Simulation summary

CH6O8P2Pu in P21/c; r2SCAN+rVV10; electron density of states mass: 13 m_e; effective density of conduction states at 300 K: 1.2e+21 per cm³; distance to the next conduction band of its spin: 0.00 eV; distance to the conduction bottom of the other spin: 0.95 eV; hole mass: 14 m_e; hole density of states mass: 9.4 m_e
KNpSnBr6 in P-31c; r2SCAN+rVV10; electron density of states mass: 20 m_e; effective density of conduction states at 300 K: 2.2e+21 per cm³; distance to the next conduction band of its spin: 0.00 eV; distance to the conduction bottom of the other spin: 0.74 eV; hole density of states mass: 13 m_e; effective density of valence states at 300 K: 1.2e+21 per cm³
C10H12AgF4N2NbO3 in Cmme; r2SCAN+rVV10; electron density of states mass: 5.9 m_e; effective density of conduction states at 300 K: 3.6e+20 per cm³; distance to the next conduction band: 0.00 eV; hole mass: 6.2 m_e; hole density of states mass: 8.2 m_e; effective density of valence states at 300 K: 5.9e+20 per cm³
Rb2PtBr4 in I4/mmm; r2SCAN+rVV10; electron density of states mass: 2.4 m_e; effective density of conduction states at 300 K: 9.1e+19 per cm³; distance to the next conduction band: 3.34 eV; hole mass: 8.1 m_e; hole density of states mass: 9.4 m_e; effective density of valence states at 300 K: 7.3e+20 per cm³
K3BiS3 in P213; r2SCAN+rVV10; electron density of states mass: 7.9 m_e; effective density of conduction states at 300 K: 5.6e+20 per cm³; distance to the next conduction band: 0.00 eV; hole mass: 9.3 m_e; hole density of states mass: 17 m_e; effective density of valence states at 300 K: 1.8e+21 per cm³
cadmium sulphide in P63mc; r2SCAN+rVV10; electron density of states mass: 0.16 m_e; effective density of conduction states at 300 K: 1.6e+18 per cm³; distance to the next conduction band: 1.37 eV; hole mass: 1.2 m_e; hole density of states mass: 2.0 m_e; effective density of valence states at 300 K: 7.1e+19 per cm³; vs measured: CdS (phase not stated): hole mass = 0.8 m_e (weighted average)
RbKCdF4 in I4mm; DFT-r2SCAN; electron density of states mass: 0.54 m_e; effective density of conduction states at 300 K: 9.9e+18 per cm³; distance to the next conduction band: 3.00 eV; hole mass: 1.4 m_e; hole density of states mass: 3.2 m_e; effective density of valence states at 300 K: 1.5e+20 per cm³
Cs3K3CaBr8 in R-3m; r2SCAN+rVV10; electron density of states mass: 0.43 m_e; effective density of conduction states at 300 K: 7e+18 per cm³; distance to the next conduction band: 0.62 eV; hole mass: 6.6 m_e; hole density of states mass: 9.7 m_e; effective density of valence states at 300 K: 7.6e+20 per cm³
Mg7(HAsO4)4(AsO4)2 in P-1; DFT-r2SCAN; electron density of states mass: 0.45 m_e; effective density of conduction states at 300 K: 7.6e+18 per cm³; distance to the next conduction band: 1.68 eV; hole mass: 4.5 m_e; hole density of states mass: 6.4 m_e; effective density of valence states at 300 K: 4.1e+20 per cm³
K4La3InO8 in R-3m; DFT-r2SCAN; electron density of states mass: 0.42 m_e; effective density of conduction states at 300 K: 6.9e+18 per cm³; distance to the next conduction band: 1.38 eV; hole mass: 2.2 m_e; hole density of states mass: 4.4 m_e; effective density of valence states at 300 K: 2.3e+20 per cm³
LiMgF3 in R3c; DFT-r2SCAN; electron density of states mass: 0.62 m_e; effective density of conduction states at 300 K: 1.2e+19 per cm³; distance to the next conduction band: 4.36 eV; hole mass: 7.5 m_e; hole density of states mass: 10 m_e; effective density of valence states at 300 K: 8e+20 per cm³
C11H14Cl3NO3 in P21; r2SCAN+rVV10; electron density of states mass: 5.2 m_e; effective density of conduction states at 300 K: 2.9e+20 per cm³; distance to the next conduction band: 0.03 eV; hole mass: 15 m_e; hole density of states mass: 8.0 m_e; effective density of valence states at 300 K: 5.7e+20 per cm³
C24H26N2O2Si2 in P-1; r2SCAN+rVV10; electron density of states mass: 6.6 m_e; effective density of conduction states at 300 K: 4.2e+20 per cm³; distance to the next conduction band: 0.89 eV; hole mass: 3.2 m_e; hole density of states mass: 3.1 m_e; effective density of valence states at 300 K: 1.4e+20 per cm³
TlScSnF6 in P3; DFT-r2SCAN; electron density of states mass: 1.9 m_e; effective density of conduction states at 300 K: 6.4e+19 per cm³; distance to the next conduction band: 0.49 eV; hole mass: 4.0 m_e; hole density of states mass: 6.0 m_e; effective density of valence states at 300 K: 3.7e+20 per cm³
Ca2RhVO6 in P21/c; DFT-r2SCAN; electron density of states mass: 2.7 m_e; effective density of conduction states at 300 K: 1.1e+20 per cm³; distance to the next conduction band: 0.00 eV; hole mass: 3.7 m_e; hole density of states mass: 12 m_e; effective density of valence states at 300 K: 1e+21 per cm³
Rb3La2YSe6 in C2/m; r2SCAN+rVV10; electron density of states mass: 1.4 m_e; effective density of conduction states at 300 K: 4.3e+19 per cm³; distance to the next conduction band: 0.24 eV; hole mass: 1.0 m_e; hole density of states mass: 1.8 m_e; effective density of valence states at 300 K: 6.2e+19 per cm³
Li3AlH6 in P21/c; DFT-r2SCAN; electron density of states mass: 0.83 m_e; effective density of conduction states at 300 K: 1.9e+19 per cm³; distance to the next conduction band: 0.26 eV; hole mass: 2.2 m_e; hole density of states mass: 4.8 m_e; effective density of valence states at 300 K: 2.7e+20 per cm³
Li2SeI6 in R-3; r2SCAN+rVV10; electron density of states mass: 4.3 m_e; effective density of conduction states at 300 K: 2.2e+20 per cm³; distance to the next conduction band: 0.00 eV; hole mass: 1.4 m_e; hole density of states mass: 5.2 m_e; effective density of valence states at 300 K: 3e+20 per cm³
K2MgNiF6 in P4/mmm; r2SCAN+U; electron density of states mass: 6.1 m_e; effective density of conduction states at 300 K: 3.8e+20 per cm³; distance to the next conduction band of its spin: 0.16 eV; hole mass: 17 m_e; hole density of states mass: 20 m_e; effective density of valence states at 300 K: 2.2e+21 per cm³
SrNdIO6 in P-31c; DFT-r2SCAN; electron density of states mass: 0.68 m_e; effective density of conduction states at 300 K: 1.4e+19 per cm³; distance to the next conduction band: 0.42 eV; hole mass: 7.1 m_e; hole density of states mass: 13 m_e; effective density of valence states at 300 K: 1.1e+21 per cm³
Cu2CdSiSe2S2 in Fmm2; DFT-r2SCAN; electron density of states mass: 0.18 m_e; effective density of conduction states at 300 K: 1.9e+18 per cm³; distance to the next conduction band: 0.97 eV; hole mass: 0.97 m_e; hole density of states mass: 1.7 m_e; effective density of valence states at 300 K: 5.4e+19 per cm³
NaLiPuO3 in P21/m; DFT-r2SCAN; electron density of states mass: 13 m_e; effective density of conduction states at 300 K: 1.2e+21 per cm³; distance to the next conduction band of its spin: 0.00 eV; distance to the conduction bottom of the other spin: 1.11 eV; hole mass: 2.4 m_e; hole density of states mass: 5.2 m_e
CaWF6 in R-3; r2SCAN+U; electron density of states mass: 6.4 m_e; effective density of conduction states at 300 K: 4.1e+20 per cm³; distance to the next conduction band of its spin: 2.19 eV; distance to the conduction bottom of the other spin: 1.02 eV; hole mass: 19 m_e; hole density of states mass: 15 m_e
Sr3GaHO4 in I4/mcm; DFT-r2SCAN; electron density of states mass: 2.1 m_e; effective density of conduction states at 300 K: 7.4e+19 per cm³; distance to the next conduction band: 0.38 eV; hole mass: 1.4 m_e; hole density of states mass: 1.3 m_e; effective density of valence states at 300 K: 3.6e+19 per cm³
ordered Rb0.25Na0.75NO3 in R32; DFT-r2SCAN; electron density of states mass: 2.8 m_e; effective density of conduction states at 300 K: 1.2e+20 per cm³; distance to the next conduction band: 0.34 eV; hole density of states mass: 29 m_e; effective density of valence states at 300 K: 3.9e+21 per cm³; distance to the next valence band: 0.29 eV
Cs2Cd3Cl8 in C2/m; r2SCAN+rVV10; electron density of states mass: 0.47 m_e; effective density of conduction states at 300 K: 8.1e+18 per cm³; distance to the next conduction band: 1.23 eV; hole mass: 15 m_e; hole density of states mass: 15 m_e; effective density of valence states at 300 K: 1.5e+21 per cm³
Ba11InAs9 in Iba2; r2SCAN+rVV10; electron density of states mass: 3.2 m_e; effective density of conduction states at 300 K: 1.4e+20 per cm³; distance to the next conduction band: 0.00 eV; hole mass: 0.58 m_e; hole density of states mass: 0.56 m_e; effective density of valence states at 300 K: 1.1e+19 per cm³
V2O5 in Cc; DFT-r2SCAN; electron density of states mass: 1.8 m_e; effective density of conduction states at 300 K: 5.8e+19 per cm³; distance to the next conduction band: 0.64 eV; hole mass: 2.6 m_e; hole density of states mass: 4.4 m_e; effective density of valence states at 300 K: 2.3e+20 per cm³
CaNiUS3 in Cmcm; DFT-r2SCAN; electron density of states mass: 7.8 m_e; effective density of conduction states at 300 K: 5.4e+20 per cm³; distance to the next conduction band of its spin: 0.00 eV; distance to the conduction bottom of the other spin: 0.38 eV; hole mass: 2.1 m_e; hole density of states mass: 1.8 m_e
Na2Cu2B12O21 in C2/c; DFT-r2SCAN; electron density of states mass: 19 m_e; effective density of conduction states at 300 K: 2.1e+21 per cm³; distance to the next conduction band of its spin: 0.00 eV; hole mass: 27 m_e; hole density of states mass: 14 m_e; effective density of valence states at 300 K: 1.3e+21 per cm³
KInS2 in C2/c; r2SCAN+rVV10; electron density of states mass: 0.31 m_e; effective density of conduction states at 300 K: 4.4e+18 per cm³; distance to the next conduction band: 0.55 eV; hole mass: 2.8 m_e; hole density of states mass: 6.5 m_e; effective density of valence states at 300 K: 4.1e+20 per cm³
Na6ZnCl8 in Fm-3m; DFT-r2SCAN; electron density of states mass: 0.52 m_e; effective density of conduction states at 300 K: 9.4e+18 per cm³; distance to the next conduction band: 1.51 eV; hole mass: 5.0 m_e; hole density of states mass: 14 m_e; effective density of valence states at 300 K: 1.3e+21 per cm³